SnLa2BaO6 (space group R3) | HSEsol+SOC | calculated band gap 4.79 eV
SnCoCu2S4 (space group I-42m) | HSE (remark: not the ground state) | largest spin moment on one atom 2.565 μB
BiInO4 (space group Cmmm) | GGA-PBEsol | energy of formation -1.22 eV/atom
Zn2Nb (space group Immm), in the NbPd2 lattice | GGA-PBEsol | lowest optical phonon at the zone centre (negative if imaginary) 106.5 cm⁻¹
CsRb3Br3I (space group Amm2) | AM05 | calculated band gap 4.07 eV
Cu2RbCs3P2 (space group Pm) | r²SCAN | mean distance from P to its 2 nearest neighbours 2.224 Å
Hg6S3Se2Te (space group P31m) | GGA-PBEsol | bulk modulus 52 GPa
ZrN (space group P-62m) | r²SCAN+SOC | density of states within about 0.2 eV of the Fermi level 0.663 states/eV per atom
Ga3BSb4 (space group R3m) | PET-OMat-S (machine-learned potential) | volume 27.0 Å³/atom
AuIrHf4 (space group P4/mmm), +3% axial strain in the [001] direction | GGA-PBEsol (remark: doubtful) | energy relative to the unstrained cell 5.365 meV/atom
KRb2Nb3O9 (space group P3m1) | GGA-PBEsol | mean electronic relative permittivity 5.454 | mean lattice thermal conductivity at 300 K 6.082 W/(m K) | lattice thermal conductivity across the c axis at 300 K 6.312 W/(m K) | lattice thermal conductivity along the c axis at 300 K 5.622 W/(m K) | mean lattice thermal conductivity at 300 K with a single isotope of each element 6.105 W/(m K) | long-wavelength refractive index (mean over directions) 2.336
Rb2K2Cs4Se3S (space group Fmm2) | HSE | mean distance from Se to its 8 nearest neighbours 3.539 Å
MoTa5 (space group P-3m1) | r²SCAN | lattice constant a 4.634 Å | lattice constant c 5.674 Å | density 15.75 g/cm³ | mean distance to the nearest neighbour 2.817 Å
ZnPtF4 (space group I-4) | HSE (remark: doubtful: it includes the strain energy of another functional's geometry) | energy of formation -1.72 eV/atom
MoW2Si6 (space group Fmmm) | r²SCAN+SOC | volume 13.4 Å³/atom
Hg5SeTe4 (space group Imm2) | r²SCAN (remark: without LO-TO splitting) | top optical phonon 157 cm-1